Computed values

SnSi4O9 (C2) was studied in HISS (remark: doubtful), where its hole mass (harmonic mean over directions) equals 2.572 m_e.

trigonal GeSb4S7 (P-3m1, #164) was studied in EV93, where its hole mass (harmonic mean over directions) equals 0.529 m_e.

orthorhombic CFN (Imm2, #44) was studied in rVV10 (remark: doubtful), where its hole mass (harmonic mean over directions) equals 3.729 m_e.

Ge2H4O2SSe (Pc) was studied in rVV10, where its hole mass (harmonic mean over directions) equals 1.032 m_e.

Within SG4, monoclinic Na6AsPS8 (Pm, #6) (uniaxial [001] strain of -1%) (remark: doubtful) is found to have a hole mass (harmonic mean over directions) of 4.708 m_e.

Within r2SCAN+rVV10, tetragonal CS2 (P42/mnm, #136) (remark: doubtful) is found to have a hole mass (harmonic mean over directions) of 1.129 m_e.

orthorhombic SrAg2GeS4 (Pmn21, #31) was studied in WC, where its hole mass (harmonic mean over directions) equals 0.930 m_e.

triclinic BaAg2HfTeS2Se (P1, #1) was studied in HSE06 (remark: doubtful), where its hole mass (harmonic mean over directions) equals 0.684 m_e.

Within mTASK, orthorhombic LuAl2GaN4 (Cmmm, #65) is found to have a hole mass (harmonic mean over directions) of 0.567 m_e.

C6H5BrN2 (P-1) was studied in r2SCAN+D3(BJ) (remark: doubtful), where its hole mass (harmonic mean over directions) equals 4.099 m_e.

Within r2SCAN, cubic RbKZnTe (F-43m, #216) is found to have a hole mass (harmonic mean over directions) of 0.590 m_e, a shear modulus (Hill average) of 8.63 GPa, a Young's modulus (Hill average) of 21.71 GPa, an elastic constant C11 of 22.91 GPa and an elastic constant C12 of 10.97 GPa.

Within r2SCAN, orthorhombic Mg3MoN4 (Pmn21, #31) ((010) plane strained biaxially by +1.5%, remaining dimensions unchanged) (remark: doubtful) is found to have a hole mass (harmonic mean over directions) of 1.749 m_e.

Li6TaBiO8 (Fmm2) (-3% uniaxial strain along [010]) was studied in r2SCAN+SOC (remark: doubtful), where its hole mass (harmonic mean over directions) equals 2.621 m_e.

rhombohedral TiSi4C5 (R3m, #160) (uniaxial [1-100] strain of +1%) was studied in GFN1-xTB (tight binding), where its hole mass (harmonic mean over directions) equals 1.316 m_e, its energy relative to the unstrained cell equals 1.053 meV/atom and its uniaxial stress, positive in tension equals 2.993 GPa.

Within r2SCAN, trigonal CoAu3C6N6 (P-31m, #162) (remark: doubtful: two programs disagree under PBEsol) is found to have a hole mass (harmonic mean over directions) of 0.977 m_e.

orthorhombic BeHgMgS3 (Imm2, #44) was studied in r2SCAN, where its hole mass (harmonic mean over directions) equals 0.540 m_e and its median energy of the optical transitions equals 6.704 eV.